First-principles data

ωB97M-V/SMD//B3LYP-D4 with no outer waters run on Ge(H3SiO4)2(OH)4²⁻ (aq), octahedral, singlet, ligand bound by 2 O, protonated at O ×6; ligand, in any protonation state: silicate finished: q_IAO(Ge) = 1.65 e, average H3SiO4 ligand charge (IAO) = -0.77 e, mean q_IAO per OH ligand = -0.53 e, partial charge on the most positive H atom from intrinsic atomic orbital analysis = 0.418 e
ωB97M-V/SMD//B3LYP-D4 with no outer waters run on Ge(C9H6NO)(OH)5²⁻ (aq), octahedral, singlet, ligand bound by 1 phenolic O; ligand, in any protonation state: 8-hydroxyquinolinate finished: q_IAO(Ge) = 1.63 e, intrinsic atomic orbital charge on the 8-hydroxyquinolinate ligand = -0.62 e, mean q_IAO per OH ligand = -0.60 e, partial charge on the most positive H atom from intrinsic atomic orbital analysis = 0.371 e